At the r2SCAN+rVV10 level, a top Sn atom (originally bonded to 6 F) carrying 2 tfac (the surface has 2 F fewer; tfac = trifluoroacetylacetonate) on SnF4 (001) (1.65 nm² supercell) shows a Bader charge of the Sn atom of 2.74 e, a total Bader charge of the ligands of -1.14 e, an outward displacement of the Sn atom of 1.22 Å, a length of the Sn atom's shortest bond to the surface of 2.19 Å and a number of the Sn atom's remaining bonds to the surface of 4.
At the r2SCAN+rVV10 level, a top Sn atom (originally bonded to 5 O and 1 F) carrying 1 dmae (the surface has 1 F fewer; dmae = 2-dimethylaminoethoxide) on fluorinated rutile SnO2(110), with 9.3 F per nm² (1.29 nm² cell) (remark: a ligand is more a radical than an anion; a state may be metastable; its electronic state is in doubt; sensitive to the slab's thickness) shows a Bader charge of the Sn atom of 2.60 e, a total Bader charge of the ligands of 0.10 e, an outward displacement of the Sn atom of 0.00 Å, a length of the Sn atom's shortest bond to the surface of 2.07 Å and a number of the Sn atom's remaining bonds to the surface of 5.